DFT results

With HSEsol, we obtain for a neutral Zn vacancy defect in CaZnSi in P6₃/mmc (24 atoms per supercell) a near-Fermi-level density of states (DOS, window half-width ≈ 0.4 eV) of 0.169 states/eV per atom.
Calculations on a Ga-for-Si substitution (next to 6 Cr and 4 Si) in Cr₃Si₄ in I4/mmm (on 1 of 20 sublattice sites) with HSE06 yield a near-Fermi-level density of states (DOS, window half-width ≈ 0.4 eV) of 0.209 states/eV per atom.
Calculations on Cu₂In in Cmcm with LDA yield a near-Fermi-level density of states (DOS, window half-width ≈ 0.4 eV) of 0.272 states/eV per atom.
With HSE06, we obtain for Os2Sb2TeS in P-1 a mass density of 10.73 g cm⁻³, an average nearest-neighbor distance ⟨dNN⟩ of 2.499 Å, an a of 6.348 Å, a b-axis length of 6.419 Å, a lattice parameter c of 6.465 Å and an average distance between Te and its 4 nearest neighbours of 2.608 Å.
With HISS, we obtain for FeIr₂Ga₄ in C2/m a near-Fermi-level density of states (DOS, window half-width ≈ 0.4 eV) of 0.227 states/eV per atom, an electron spin polarization in an energy window around EF of -24.90 % and a largest on-site spin moment of 3.131 μ_B.
With mBEEF, we obtain for a neutral Mn-on-Li antisite defect in LiMnPO₅ in P-1 (32 atoms per supercell) a net spin magnetic moment per cell of 4 μ_B and a largest on-site spin moment of 4.519 μ_B.
Calculations on Mg₂La₃C in P2/m with r²SCAN (remark: doubtful: the average over energy may be far from the value at the Fermi level itself, and can even change the other way) yield a near-Fermi-level density of states (DOS, window half-width ≈ 0.4 eV) of 0.826 states/eV per atom.
With PBEsol+DMFT, we obtain for Hf₂FeNi₆ in C2/m a largest local d moment surviving at long times in the paramagnet of 1.624 μ_B and a maximum short-time (τ = 0) d-shell moment of 2.218 μ_B.